DFT results

With r²SCAN+rVV10, we obtain for Zn₄CdTe₅ (space group P3m1) a calculated electronic band gap of 1.42 eV.
With HSE06, we obtain for Ba₂BN₂Br (space group R-3m) a calculated electronic band gap of 3.21 eV.